Calculated properties

| crystal | case | functional | remark | result |
|---|---|---|---|---|
| the reaction N2H4* → 2 NH2* on Ir(211) precovered with 1.6 (EtCp) per nm² | 1.82 nm² cell | r2SCAN+rVV10//rev-vdW-DF2 | the same calculation in rev-vdW-DF2 missed its lab check on clean surfaces' barriers | forward activation barrier from the adsorbed reactant 0.25 eV; reverse activation energy relative to the separately adsorbed products 2.88 eV |
| reaction Pt(CH3)2(CO)2* → Pt(CH2)(CH3)(CO)2* + H* on Si-terminated PtSi(011) (axes b < a < c) precovered with 3.8 N(CH3)2 per nm² | supercell area of 1.58 nm² | rev-vdW-DF2 | this method missed its lab check on clean surfaces' barriers | forward activation barrier from the adsorbed reactant 1.32 eV; transition-state energy relative to the gas-phase reactant 0.59 eV; transition-state destabilisation relative to the clean surface, both energies referenced to the gas (positive = less stable) 1.27 eV |
| decomposition of surface-bound (CH₃)₂NNH₂ to surface-bound CH₃N(CH₂)NH₂ and H on Ru(0001) with 5.9 coadsorbed CH₃ per nm² | surface cell area 1.02 nm² | optB88-vdW//rev-vdW-DF2 | the same calculation in rev-vdW-DF2 missed its lab check on clean surfaces' barriers | forward activation barrier from the adsorbed reactant 0.59 eV; transition-state destabilisation relative to the clean surface, both energies referenced to the gas (positive = less stable) 0.60 eV |
| the reaction Ni(Me-amd)* → Ni* + Me-amd* on Si-terminated NiSi2(111) precovered with 5.2 Cl per nm² | 1.15 nm² cell, Me-amd: N,N'-dimethylacetamidinate | r2SCAN+rVV10//rev-vdW-DF2 | the same calculation in rev-vdW-DF2 missed its lab check on clean surfaces' barriers | forward activation barrier from the adsorbed reactant 1.72 eV; reverse activation energy relative to the separately adsorbed products 1.93 eV |
| dissociation of adsorbed SiH$_{3}$N(CH$_{3}$)$_{2}$ into SiH$_{2}$N(CH$_{3}$)$_{2}$* and H* on the Ni/Si-terminated (111) surface of NiSi at an EtCp precoverage of 1.9 nm⁻² | supercell area of 1.54 nm² | r2SCAN+rVV10//rev-vdW-DF2 | the same calculation in rev-vdW-DF2 missed its lab check on clean surfaces' barriers; the saddle has no imaginary mode on a rigid slab; the saddle is mainly another motion than the bond's breaking | forward activation barrier from the adsorbed reactant 0.10 eV |
| splitting of chemisorbed AlI$_{3}$ into adsorbed AlI$_{2}$ and an iodine adatom on Al-terminated NiAl(100) | - | RPBE//rev-vdW-DF2 | it probably has a faster way to split; the top lies below the separated reactants or products | forward activation barrier from the adsorbed reactant -0.11 eV; transition-state energy relative to the gas-phase reactant -1.93 eV |
| CH$_{3}$OH* decomposition to CH$_{3}$O* and H* on the (111) face of rhodium carrying 1.9 acetylacetonate groups per square nanometer | 1.57 nm² cell, acac: acetylacetonate | optB88-vdW//rev-vdW-DF2 | the same calculation in rev-vdW-DF2 missed its lab check on clean surfaces' barriers; the barrier may be too high, as the path starts above the reactants' lowest state | forward activation barrier from the adsorbed reactant 1.15 eV; reverse activation energy relative to the separately adsorbed products 0.93 eV |
| cleavage of C$_{2}$H$_{6}$* into C$_{2}$H$_{5}$* and H* on Al/Cu-terminated η2-CuAl(001) (setting with b shortest and a longest) | - | rev-vdW-DF2 | this method missed its lab check | forward activation barrier from the adsorbed reactant 1.32 eV; transition-state energy relative to the gas-phase reactant 1.10 eV |
| Al(CH$_{3}$)Cl–Cl bond-breaking step Al(CH$_{3}$)Cl$_{2}$* → Al(CH$_{3}$)Cl* + Cl* on Al-terminated D023-ZrAl$_{3}$(110) | - | RPBE//rev-vdW-DF2 | - | forward activation barrier from the adsorbed reactant 0.12 eV; transition-state energy relative to the gas-phase reactant -0.99 eV |
| the reaction CH3NCHCCH2* → CH2CCHNCH2* + H* on Al/Cu-terminated θ-CuAl2(101) | - | RPBE//rev-vdW-DF2 | - | forward activation barrier from the adsorbed reactant 1.44 eV |
| reaction ScCp3* → Sc(cyclo[CCHCHCHCH])Cp2* + H* on Al/Sc-terminated Al3Sc(111) precovered with 6.9 H per nm² | supercell area of 2.03 nm² | RPBE//rev-vdW-DF2 | the surface itself rearranges; the search may have missed a lower arrangement of the layer; only an estimate, as no saddle converged | forward activation barrier from the adsorbed reactant 1.13 eV; transition-state destabilisation relative to the clean surface, both energies referenced to the gas (positive = less stable) 0.29 eV |
| Mo(CO)₆* → Mo(CO)₅* + CO* step on Si-terminated tetragonal-phase MoSi₂(112) at an I pre-coverage of 4.8 nm⁻² | surface cell area 1.65 nm² | optB88-vdW//rev-vdW-DF2 | the same calculation in rev-vdW-DF2 missed its lab check on clean surfaces' barriers | forward activation barrier from the adsorbed reactant 1.34 eV; transition-state energy relative to the gas-phase reactant 0.82 eV |
| WSi$_{2}$(112) surface reaction SiH$_{2}$I$_{2}$* → SiHI$_{2}$* + H* (tetragonal structure, Si-terminated slab, 14.5 at./nm² of preadsorbed Si) | supercell area of 1.24 nm² | rev-vdW-DF2 | this method missed its lab check on clean surfaces' barriers; the surface itself rearranges; the layer rearranges into a lower form than its reference; an adsorbed state may be short-lived; the search may have missed a lower arrangement of the layer | forward activation barrier from the adsorbed reactant 0.29 eV |
| the reaction Si2Cl6* → 2 SiCl3* on Si-terminated TaSi2(10-12) precovered with 2.6 N(CH3)2 per nm² | 1.53 nm² cell | optB88-vdW//rev-vdW-DF2 | the same calculation in rev-vdW-DF2 missed its lab check on clean surfaces' barriers; a lower path, on which other bonds change too, may exist; only an estimate, as no saddle converged | forward activation barrier from the adsorbed reactant 1.37 eV; transition-state energy relative to the gas-phase reactant 0.45 eV; transition-state destabilisation relative to the clean surface, both energies referenced to the gas (positive = less stable) 0.45 eV |
| the reaction cyclo[CH(SiH)CHCHCHCH]* → cyclo[CH(Si)CHCHCHCH]* + H* on Si/Ti-terminated Ti5Si3(0001) | - | optB88-vdW//rev-vdW-DF2 | the same calculation in rev-vdW-DF2 missed its lab check; the program warned about an electronic state; the barrier may be too low, as DFT didn't follow the whole path; the barrier may be far too high, as the path may not begin at the reactant's lowest pose | forward activation barrier from the adsorbed reactant 0.66 eV |
| the reaction Si2H6* → 2 SiH3* on Si-terminated C54-TiSi2(111) precovered with 10.3 CH3 per nm² | 1.36 nm² cell | RPBE//rev-vdW-DF2 | the surface itself rearranges; the layer rearranges into a lower form than its reference; an adsorbed state may be short-lived; the layer has a lower arrangement that the search missed; the barrier may be too high, as the path starts above the reactants' lowest state; the program warned about an electronic state; counts from the reactant's rearranged layer; the top may be too high, as its layer is in a higher form than the reactant's; may include a further rebuilding of the surface; the barrier may be too low, as DFT didn't follow the whole path; the reactant is unbound in this method, so this means little | forward activation barrier from the adsorbed reactant 3.45 eV |